DFT results

DFT-HSE06 run on H interstitial near the o-Hf0.5Zr0.5O2(100)/a-SiO2 interface, 6.4 Å inside a-SiO2 from interface 1, coordinated by 1 O (q = +1) or 1 Si (q = -1) (remark: one site in one model; its depth differs with its charge; this method missed its lab check) finished: transition level above valence band of orthorhombic Hf0.5Zr0.5O2 (+1/-1) = 4.28 eV, transition level below conduction band of orthorhombic Hf0.5Zr0.5O2 (+1/-1) = 1.28 eV, transition level above valence band of amorphous SiO2 (+1/-1) = 4.70 eV, transition level below conduction band of amorphous SiO2 (+1/-1) = 2.77 eV